DFT results

| formula | symmetry | system | functional | remark | result |
|---|---|---|---|---|---|
| gaseous CuI⁻ | - | doublet, anion of: copper monoiodide | ωB97X-D3(BJ) | - | internuclear separation R(Cu–I) 2.516 angstrom |
| amorphous HfO$_{2}$ with 6.7 OH/nm² | - | tetrakis(ethylmethylamido)hafnium adsorbed on a full inhibitor layer of butylphosphonic acid (bound by BuPO3H2 + OH* → PC4H10O3* + H2O; 3.3 per nm²), less one molecule per cell,, in-plane cell area 1.19 nm² | r²SCAN+rVV10 | one patch of a glass that a learned potential made | shortest distance from the molecule's N to an inhibitor's H 1.64 angstrom; precursor Hf height above the top non-hydrogen atom of the undisturbed layer -0.9 angstrom; net Bader charge on the adsorbed molecule 0.11 e |
| surface reaction Al(C$_{2}$H$_{5}$)$_{3}$* + TiF$_{4}$* → Al(C$_{2}$H$_{5}$)$_{3}$F* + TiF$_{3}$* on the Al-terminated γ-TiAl(110) surface | - | - | RPBE//rev-vdW-DF2 | this method puts whole depositions too far uphill; may include the slab's own magnetism | reaction energy with each species adsorbed separately 0.12 eV |
| the gas-phase dissociation TaF2(OH)⁺ → TaF(OH)⁺ + F | - | - | ωB97M-V//ωB97X-D3(BJ) | not checked against measurements | dissociation energy at 0 K 6.46 eV |
| interstitial F in amorphous In-Zn oxide (In:Zn = 1:5) | - | at a site where it rests at charge -1 as a fluoride ion, with F bonded to Zn at 2.07 Å, Zn at 2.10 Å, Zn at 2.31 Å, Fermi level at the conduction band minimum, against ½F2 | r²SCAN | a learned potential made the glass; not checked against measurements; one site in one model | formation energy of the defect in the -1 charge state -2.56 eV |
| the gas-phase oxidative addition Ru(chd)(CO)2 + NH3 → RuH(NH2)(chd)(CO)2 | - | chd: 1,3-cyclohexadiene | transition-state theory with Eckart tunneling on ωB97M-V//ωB97X-D3(BJ) | this method missed its lab check on rates; part of the path wasn't followed, so the barrier may be higher; may be far slower at low pressure | base-10 logarithm of the high-pressure-limit probability of reaction per collision at 100 °C -17.6; base-10 logarithm of the high-pressure-limit probability of reaction per collision at 200 °C -14.9; base-10 logarithm of the high-pressure-limit probability of reaction per collision at 300 °C -13.0; base-10 logarithm of the high-pressure-limit probability of reaction per collision at 400 °C -11.7 |
| intermediate in the aqueous cleavage of the Si-O bond of Si((CH2)3NH2)(OH)2-OSiH3 (a cluster model of a low-k film or a silane's monolayer) by F⁻ | - | 3 further explicit waters, etchant at 1 mol/L, associative path; at this point: adduct | ωB97M-V/SMD//B3LYP-D4 | - | Si-O WBO (bond to leaving group) 0.53; IAO atomic charge at the Si centre 1.78 e; IAO charge q(O) of the leaving atom -1.02 e; WBI of the newly formed Si–F bond 0.40 |
| the reaction CH3CHCH2* → CH3CHCH* + H* on Si-terminated tetragonal MoSi2(112) | - | - | harmonic transition-state theory on rev-vdW-DF2 | this method missed its lab check on barriers; the surface itself rearranges | log10 of the rate constant of the forward reaction in s⁻¹ at 200 °C 1.8; log10 of the rate constant of the forward reaction in s⁻¹ at 300 °C 3.8; log10 of the rate constant of the forward reaction in s⁻¹ at 400 °C 5.1; base-10 logarithm of the per-site reverse rate constant in s⁻¹ at 300 °C and unit coverages 2.1; log10 γ at 300 °C, γ = reaction probability per gas-surface collision -3.6 |
| the gas-phase dissociative electron attachment e⁻ + CH2FI → CH2I + F⁻ | - | - | ωB97M-V//ωB97X-D3(BJ) | not checked against measurements | thermodynamic energy threshold E$_{thr}$ at 0 K 1.30 eV |
| the gas-phase reaction GaH2(NEt2) → GaH2(NHEt) + C2H4 | - | - | CCSD(T)//PBE0-D3(BJ) | not checked against measurements | ΔH(298 K) of reaction 71.4 kJ mol⁻¹ |
| gaseous SiF(OMe) | - | name: fluoro(methoxo)silicon | ωB97M-V//ωB97X-D3(BJ) | - | spin multiplicity of the ground state 1 |
| Ag at the Σ17 (530)[001] symmetrical tilt grain boundary in body-centred cubic Mo | - | one impurity atom per 0.87 nm² | r²SCAN | this method missed its lab check | minimum segregation energy over all sites, relative to a substitutional site in bulk Mo (negative if bound) -0.89 eV |
| orthorhombic strontium aluminum germanide Sr$_{3}$Al$_{2}$Ge$_{2}$ | Immm | r²SCAN geometry, a < b < c setting | r²SCAN+SOC + Boltzmann transport with a constant relaxation time | the same calculation in r2SCAN missed its lab check on Hall coefficients for a constant mean free path; so anisotropic that a polycrystal's value can lie far from the mean | ordinary R$_{H}$ (B ∥ a, B → 0, 295 K) 7.72 ×10⁻¹⁰ m³/C; low-field Hall coefficient R$_{0}$ for H ∥ b at T = 295 K 0.938 ×10⁻¹⁰ m³/C; R$_{H}$ (ordinary, B → 0, B ∥ c, T = 295 K, negative if electron-like) 5.77 ×10⁻¹⁰ m³/C; ordinary Hall coefficient R$_{0}$ in the weak-field limit at 295 K, averaged over directions (negative for electron-like carriers) 4.81 ×10⁻¹⁰ m³/C |
| the reaction 3 IrH(PF3)4(g) + 5 SiH4(g) → Ir3Si5(s) + 12 PF3(g) + 23/2 H2(g) | - | - | optB88-vdW//rev-vdW-DF2 | this method missed its lab check, putting depositions too far uphill | reaction energy (electronic) 0.78 eV; Δ$_{r}$G at 200 °C, p$_{i}$ = 1 bar for every gas -10.37 eV; Δ$_{r}$G at 300 °C, p$_{i}$ = 1 bar for every gas -12.45 eV; Δ$_{r}$G at 400 °C, p$_{i}$ = 1 bar for every gas -14.52 eV |
| (001)-oriented ferroelectric BaTiO$_{3}$ film (P4mm) sandwiched between short-circuited TiN(001) electrodes | - | 16 cation planes thick, ending in TiO2 below and BaO above, rock-salt TiN strained to fit the film, abrupt single-domain model, polarized toward the top interface | r²SCAN+rVV10 | not checked against measurements; the electrode is strained by up to 6.1% | perpendicular strain ε$_{⊥}$ at the centre of the film, measured from bulk with the same in-plane lattice -0.6 % |
| α-cristobalite SiO$_{2}$(101) slab bearing 4.9 single silanols (≡Si-OH) per square nanometer of surface | - | band of the bend of OH bonded to Si (mixed with the motion of the slab's own bonds; Si-O stretch of OH bonded to Si; 2 modes per cell) at the reacting site before the step O-H* + Ru(EtCp)(dmpd) → O-Ru(EtCp)* + Hdmpd (dmpd = 2,4-dimethylpentadienyl), 1.6 nm² per periodic cell | rev-vdW-DF2 | such values missed their lab check in r2SCAN+rVV10 | intensity-weighted mean harmonic frequency 976 cm^-1 |
| silicon | - | substitutional Nb (NbSi), net magnetization 0 μB (q = +1), 1 μB (q = 0) | HSE | one vibration describes it poorly; such values missed their lab check | mean number of phonons emitted (Huang–Rhys factor) on relaxing in charge state +1 from the charge 0 geometry 21; effective mode energy in charge state +1, one-dimensional +1/0 configuration coordinate 17 meV; mean number of phonons emitted (Huang–Rhys factor) on relaxing in charge state 0 from the charge +1 geometry 22; effective mode energy in charge state 0, one-dimensional +1/0 configuration coordinate 14 meV |
| thermal ALD of IrAl on Al/Ir-terminated IrAl(110) from Ir(acac)(CO)2, then AlCl3, then H2 | - | doses: 10 Pa for 2 s then 100 Pa for 10 s then 100 Pa for 10 s, with 5 s purges, acac: acetylacetonate | a mean-field microkinetic model on RPBE//rev-vdW-DF2 (worse than guessing on published processes) | this model missed its lab check; growth from the precursor alone may be false; the model has no sink for the precursor's carbon, so any that stays limits growth; self-limited growth, off the film's composition, with solid Al2O3 favoured | net per-cycle Al growth at 300 °C 0.023 atoms/nm²; net per-cycle Ir growth at 300 °C 1.6 atoms/nm² |
| gaseous AlH2(nPr)⁻ | - | doublet, anion of: dihydrido(propyl)aluminium | ωB97X-D3(BJ) | - | ZPE 2.841 eV |
| gaseous WCl5(C2H4)⁺ | - | cation of: pentachloro(ethylene)tungsten | ωB97M-V//ωB97X-D3(BJ) | - | spin multiplicity of the ground state 1 |
| gas-phase reaction Rh(Me-amd)(CO)2 + H2 → RhH(CO)2 + HMe-amd | - | Me-amd: N,N'-dimethylacetamidinato | transition-state theory on ωB97M-V//PBE0-D3(BJ) | not checked against measurements; the saddle lies below the separated products; a lower saddle may have been missed; oxidative addition wasn't searched | log10(k′/s⁻¹), with k′ the pseudo-first-order rate constant at 100 Pa co-reactant and 200 °C -4.9; log10(k′/s⁻¹), with k′ the pseudo-first-order rate constant at 100 Pa co-reactant and 300 °C -3.4; log10(k′/s⁻¹), with k′ the pseudo-first-order rate constant at 100 Pa co-reactant and 400 °C -2.3 |
| C substituting for Si at the (110) twin boundary in MnP-type NiSi | - | 2.94 solute atoms per nm² | LAK + Landauer transport | the same calculation in r2SCAN missed its lab check on pure metals' clean boundaries | increase in resistance-area product over the clean boundary 0.79 fΩ m²; resistance–area product (RA) 1.98 fΩ m²; average reflection probability R 54.2 %; specific Landauer conductance (per unit area) 0.2741 ×10¹⁵ S/m² |
| gas-phase reaction ZrEtCl3 → ZrHCl3 + C2H4 | - | - | ωB97M(2)//PBE0-D3(BJ) | not checked against measurements | ΔH(298 K) of reaction 141.0 kJ mol⁻¹ |
| Mo(HF)(NH)* on the Mo/N-terminated β-Mo$_{2}$N(001) surface | - | - | rev-vdW-DF2 | some starts fell apart, so it may be short-lived | net Bader charge of the adsorbate -0.35 e; work function shift on adsorption at 1 adsorbate per 1.08 nm² -0.14 eV; highest harmonic vibrational frequency of the adsorbate 3379 cm^-1 |